First-principles data

According to r²SCAN+rVV10, P4/mcc NbTe4(100) on C2/c Pd5B2(201) has a work of interfacial separation of 1.57 J m-2, a closest atomic contact across the interface of 2.57 Å and a ΔΦ (NbTe₄ relative to Pd₅B₂) of 0.19 eV.
According to r²SCAN with HSE06 band edges, Ni₂Ga₃/AlP(001) (remark: this method failed its lab check) has an electron injection barrier of 0.85 eV and a hole injection barrier of 1.40 eV.